Simulation summary

Calculations on Mg:ZrO2, tetragonal P42/nmc, 3.12% cation-site substitution with 1.56% compensating and 3.12% additional uncompensated O-site vacancies (fully relaxed, single Zr31MgO61 SQS) with DFT-LDA (remark: the same calculation in r2SCAN+rVV10 missed its lab check) yield an energy referenced to the polar Pca21 structure of -5.9 meV per formula unit.
With rev-vdW-DF2//r2SCAN+rVV10, we obtain for the ligand transfer F* + BCl3 → Cl* + BFCl2, which hands Cl to a top Al atom (originally bonded to 3 N and 3 F) on AlN(0001) with three F for every four top Al atoms (1.33 nm² surface cell) (remark: not checked against measurements; the polar slab has an unscreened field) a reactant adsorption energy before reaction (negative means binding) of -1.83 eV, a reaction energy from the separated reactants to the separated products of -0.49 eV, an E(adsorbed products) − E(separated reactants) of -1.90 eV and a desorption energy of the gaseous reaction product of 1.41 eV.